Calculated properties

| Formula | Case | Functional | Remark | Result |
|---|---|---|---|---|
| the aqueous cleavage of the Ga-N bond of GaF2(H2O)-NHGa(OH)2(H2O) (a cluster model of GaN) by HF2⁻ | 3 further explicit waters, etchant at 1 mol/L, a path on which the metal first binds the new group | ωB97M-V/C-PCM//B3LYP-D4 | this method missed its lab check; the change with temperature is unreliable; rough, as its top isn't a saddle; the metal has fewer neighbors than in many solids, so may react far more easily than its film; the metal may hold too few waters; ωB97M-V's barriers on metals are below measured ones; forms with a further bridge, which can be much lower, were left out | log₁₀(k_TST/s⁻¹) per bond (80 °C, [etchant] = 1 M) 6.5 |
| Si-Si cleavage reaction between F⁻(aq) and the Si(SiH3)F2-SiH3 cluster model of silicon | no further explicit waters, etchant at 1 mol/L, associative path | DLPNO-CCSD(T)/CBS//B3LYP-D4 plus ωB97M-V/SMD solvation | this method missed its lab check; the change with temperature is unreliable; rough, as its top isn't a saddle; with so few waters the barrier may be far off | log₁₀(k_TST/s⁻¹) per bond (80 °C, [etchant] = 1 M) 3.8 |
| the aqueous cleavage of the Ga-N bond of GaCl2(H2O)-NHGa(OH)2(H2O) (a cluster model of GaN) by OH⁻ | 3 further explicit waters, etchant at 1 mol/L, hydrolysis | ωB97M-V/C-PCM//B3LYP-D4 | this method missed its lab check; the change with temperature is unreliable; the metal has fewer neighbors than in many solids, so may react far more easily than its film; the metal may hold too few waters; ωB97M-V's barriers on metals are below measured ones; forms with a further bridge, which can be much lower, were left out | log₁₀(k_TST/s⁻¹) per bond (80 °C, [etchant] = 1 M) 4.8 |
| water-induced Si–C bond rupture in a low-κ organosilicate modeled as a Si(CH3)(OH)2-CH3 cluster in aqueous solution | 3 further explicit H2O molecules, in water alone, dissociative path | LC-ωPBE-D3(BJ)/SMD//B3LYP-D4 | this method missed its lab check; the change with temperature is unreliable | lg(k/s⁻¹) per bond from Eyring theory in pure H2O at 80 °C -18.6; lg(k/s⁻¹) per bond from Eyring theory in pure H2O at 160 °C -14.4 |
| aqueous cleavage of the Si-H bond of Si(OH)3-H by F⁻ with NH4⁺ | explicit solvation by 3 extra waters, 1 molar etchant in preassociated form, associative channel | r2SCAN-D4/SMD//B3LYP-D4 | this method missed its lab check; the change with temperature is unreliable | log10(k_Eyring/s⁻¹) per bond at 80 °C with 1 mol/L pre-associated etchant 3.2 |
| the aqueous cleavage of the Sn-N bond of Sn(OH)3-NHSn(OH)3 (a cluster model of the oxidised surface of a nitride of Sn) by H3PO4 | 3 further explicit waters, etchant at 1 mol/L, a path on which the metal first binds the new group | r2SCAN-D4/SMD//B3LYP-D4 | this method missed its lab check; the change with temperature is unreliable; rough, as its top isn't a saddle; the metal has fewer neighbors than in many solids, so may react far more easily than its film; the metal may hold too few waters; ωB97M-V's barriers on metals are below measured ones; forms with a further bridge, which can be much lower, were left out | log₁₀(k_TST/s⁻¹) per bond (80 °C, [etchant] = 1 M) 2.1; log₁₀(k_TST/s⁻¹) per bond (160 °C, [etchant] = 1 M) 4.1 |
| the aqueous cleavage of the Si-Cl bond of Si(SiH3)3-Cl (a cluster model of silicon after a halogen's etch) by OH⁻ | 4 further explicit waters, etchant at 1 mol/L, associative path | PBE0-D3(BJ)/SMD//B3LYP-D4 | this method missed its lab check; the change with temperature is unreliable; rough, as its top isn't a saddle | log₁₀(k_TST/s⁻¹) per bond (80 °C, [etchant] = 1 M) 6.4 |
| the aqueous cleavage of the Sn-O bond of Sn(OH)3-OSn(OH)3 (a cluster model of SnO2) by water | 6 further explicit waters, in pure water, hydrolysis | r2SCAN-D4/SMD//B3LYP-D4 | this method missed its lab check; the change with temperature is unreliable; a structure keeps a stray imaginary mode; the metal has fewer neighbors than in many solids, so may react far more easily than its film; the metal may hold too few waters; ωB97M-V's barriers on metals are below measured ones; forms with a further bridge, which can be much lower, were left out | lg(k/s⁻¹) per bond from Eyring theory in pure H2O at 80 °C 4.3; lg(k/s⁻¹) per bond from Eyring theory in pure H2O at 160 °C 5.7 |
| aqueous cleavage of the B-O bond of [BF3-OSiH3]⁻ (a cluster model of borosilicate glass) by acid hydrolysis with H3O⁺ | 1 M etchant, +3 explicit H2O, direct reaction, no adduct formed | ωB97M-V/C-PCM//B3LYP-D4 | this method missed its lab check; the change with temperature is unreliable | log₁₀(k_TST/s⁻¹) per bond (80 °C, [etchant] = 1 M) -1.1; log₁₀(k_TST/s⁻¹) per bond (160 °C, [etchant] = 1 M) 0.2 |
| two-HF pathway for Si–N cleavage of the silicon nitride model cluster Si(OH)F2-NHSiH3 in water | explicit solvation by 3 extra waters, 1 molar etchant in preassociated form, associative channel | r2SCAN-D4/SMD//B3LYP-D4 | this method missed its lab check; the change with temperature is unreliable; ωB97M-V's Si-N barriers are far below those from measured etch rates | log10(k_Eyring/s⁻¹) per bond at 80 °C with 1 mol/L pre-associated etchant 6.3 |
| acidic hydrolytic cleavage of the Al-O bond joining Al(OH)2(H2O) and OSi(OH)3 by H3O⁺ in aqueous solution, as a cluster model of aluminum silicate | hydrolytic pathway, 1 M etchant, 3 added explicit waters | r2SCAN-D4/SMD//B3LYP-D4 | this method missed its lab check; the change with temperature is unreliable; the metal has fewer neighbors than in many solids, so may react far more easily than its film; the metal may hold too few waters; ωB97M-V's barriers on metals are below measured ones; forms with a further bridge, which can be much lower, were left out | log₁₀(k_TST/s⁻¹) per bond (80 °C, [etchant] = 1 M) 6.5 |
| Hf(OH)3–OHf(OH)3 + H2O (aqueous Hf–O cleavage, HfO2 cluster model) | neat H₂O, hydrolytic route, 2 added explicit H₂O | ωB97M-V/C-PCM//B3LYP-D4 | this method missed its lab check; the change with temperature is unreliable; the metal has fewer neighbors than in many solids, so may react far more easily than its film; the metal may hold too few waters; ωB97M-V's barriers on metals are below measured ones; forms with a further bridge, which can be much lower, were left out | lg(k/s⁻¹) per bond from Eyring theory in pure H2O at 80 °C 2.0; lg(k/s⁻¹) per bond from Eyring theory in pure H2O at 160 °C 3.9 |
| OH⁻-induced Si–C bond scission in Si(OH)3–CH3 (low-k OSG cluster model) in aqueous solution | with 1 more explicit water and 1 M etchant, adduct-forming associative path | PBE0-D3(BJ)/SMD//B3LYP-D4 | this method missed its lab check; the change with temperature is unreliable; B3LYP-D4 and ωB97M-V disagree, so the saddle may be misplaced; with so few waters the barrier may be far off | log₁₀(k_TST/s⁻¹) per bond (80 °C, [etchant] = 1 M) -4.5 |
| cleavage of the Ge–Ge bond in GeH2(GeH3)-GeH3 (Ge cluster model) by F⁻ in aqueous solution | etchant at 1 mol/L, no additional explicit waters, direct adduct-free path | DLPNO-CCSD(T)/CBS//B3LYP-D4 plus ωB97M-V/SMD solvation | this method missed its lab check; the change with temperature is unreliable; rough, as its top isn't a saddle; with so few waters the barrier may be far off; ωB97M-V's barriers for Ge and SiGe are far above those from measured etch rates | log₁₀(k_TST/s⁻¹) per bond (80 °C, [etchant] = 1 M) 2.9 |
| the aqueous oxidation of the Cd-Te bond of Cd(OH)(H2O)2-TeH (a cluster model of CdTe) by Br2 | 3 further explicit waters, etchant at 1 mol/L, multistep oxidation | r2SCAN-D4/SMD//B3LYP-D4 | this method missed its lab check; the change with temperature is unreliable; rough, as its top isn't a saddle; the metal has fewer neighbors than in many solids, so may react far more easily than its film; the metal may hold too few waters; ωB97M-V's barriers on metals are below measured ones | log₁₀(k_TST/s⁻¹) per bond (80 °C, [etchant] = 1 M) 10.0 |
| Ti(OH)3–OTi(OH)3 + H2O (aqueous Ti–O cleavage, TiO2 cluster model) | neat H₂O, hydrolytic route, 3 added explicit H₂O | PBE0-D3(BJ)/SMD//B3LYP-D4 | this method missed its lab check; the change with temperature is unreliable; the metal has fewer neighbors than in many solids, so may react far more easily than its film; the metal may hold too few waters; ωB97M-V's barriers on metals are below measured ones; forms with a further bridge, which can be much lower, were left out | lg(k/s⁻¹) per bond from Eyring theory in pure H2O at 80 °C 3.7; lg(k/s⁻¹) per bond from Eyring theory in pure H2O at 160 °C 3.4 |
| Ge-H bond of GeH3-H broken by aqueous OH⁻ in the presence of N(CH3)4⁺ | explicit solvation by 3 extra waters, 1 molar etchant in preassociated form, associative channel | PBE0-D3(BJ)/SMD//B3LYP-D4 | this method missed its lab check; the change with temperature is unreliable; rough, as its top isn't a saddle; ωB97M-V's barriers for Ge and SiGe are far above those from measured etch rates | log10(k_Eyring/s⁻¹) per bond at 80 °C with 1 mol/L pre-associated etchant -5.2 |
| aqueous hydrolysis of the Si–O bond in the Zr silicate model cluster Si(OH)3-OZr(OH)3 with the assistance of H3PO4 | plus 3 explicit H2O, etchant conc. 1 M, proceeding associatively | r2SCAN-D4/SMD//B3LYP-D4 | this method missed its lab check; the change with temperature is unreliable; the metal has fewer neighbors than in many solids, so may react far more easily than its film; the metal may hold too few waters; forms with a further bridge, which can be much lower, were left out | log₁₀(k_TST/s⁻¹) per bond (80 °C, [etchant] = 1 M) 1.0; log₁₀(k_TST/s⁻¹) per bond (160 °C, [etchant] = 1 M) 3.1 |
| the aqueous cleavage of the Si-N bond of SiF3-N(CH3)2 (a cluster model of SiCN) by OH⁻ | 3 further explicit waters, etchant at 1 mol/L, associative path | r2SCAN-D4/SMD//B3LYP-D4 | this method missed its lab check; the change with temperature is unreliable; ωB97M-V's Si-N barriers are far below those from measured etch rates | log₁₀(k_TST/s⁻¹) per bond (80 °C, [etchant] = 1 M) 5.3 |
| Ga-O bond-breaking reaction in aqueous etching of Ga silicate by the F⁻ ion (cluster model Ga(OH)2(H2O)-OSi(OH)3) | microsolvated by 3 extra waters, 1 mol/L etchant, metal binds the entering ligand first | LC-ωPBE-D3(BJ)/SMD//B3LYP-D4 | this method missed its lab check; the change with temperature is unreliable; the metal has fewer neighbors than in many solids, so may react far more easily than its film; the metal may hold too few waters; ωB97M-V's barriers on metals are below measured ones; forms with a further bridge, which can be much lower, were left out | log₁₀(k_TST/s⁻¹) per bond (80 °C, [etchant] = 1 M) 5.0 |
| aqueous-phase Si–As bond cleavage of SiF3–AsH2 by the OH⁻ anion (cluster model of Si doped with As) | plus 3 explicit H2O, etchant conc. 1 M, proceeding associatively | DLPNO-CCSD(T)/CBS//B3LYP-D4 plus ωB97M-V/SMD solvation | this method missed its lab check; the change with temperature is unreliable | log₁₀(k_TST/s⁻¹) per bond (80 °C, [etchant] = 1 M) 5.2 |
| Si-N scission by HF with H3PO4 (aqueous, SiCN modeled as the cluster Si(CH3)(NH2)2-NHSiH3) | explicit solvation by 3 extra waters, 1 molar etchant in preassociated form, associative channel | r2SCAN-D4/SMD//B3LYP-D4 | this method missed its lab check; the change with temperature is unreliable; probably overstates the barrier, as another protonated group would leave first; another of the molecules may react from a side branch more easily; ωB97M-V's Si-N barriers are far below those from measured etch rates | log10(k_Eyring/s⁻¹) per bond at 80 °C with 1 mol/L pre-associated etchant 6.9; log10(k_Eyring/s⁻¹) per bond at 160 °C with 1 mol/L pre-associated etchant 8.0 |
| the aqueous cleavage of the Zr-O bond of Zr(OH)3-OZr(OH)3 (a cluster model of ZrO2) by H2PO4⁻ | 3 further explicit waters, etchant at 1 mol/L, a path on which the metal first binds the new group | ωB97M-V/C-PCM//B3LYP-D4 | this method missed its lab check; the change with temperature is unreliable; the metal has fewer neighbors than in many solids, so may react far more easily than its film; the metal may hold too few waters; ωB97M-V's barriers on metals are below measured ones; forms with a further bridge, which can be much lower, were left out | log₁₀(k_TST/s⁻¹) per bond (80 °C, [etchant] = 1 M) 4.9; log₁₀(k_TST/s⁻¹) per bond (160 °C, [etchant] = 1 M) 6.5 |
| aqueous cleavage of the Si-O bond of SiH2(SiH3)-OH (a cluster model of silicon) by water (helped by H3PO4) | plus 3 explicit H2O, etchant conc. 1 M, proceeding associatively | r2SCAN-D4/SMD//B3LYP-D4 | this method missed its lab check; the change with temperature is unreliable | log₁₀(k_TST/s⁻¹) per bond (80 °C, [etchant] = 1 M) 2.1; log₁₀(k_TST/s⁻¹) per bond (160 °C, [etchant] = 1 M) 2.5 |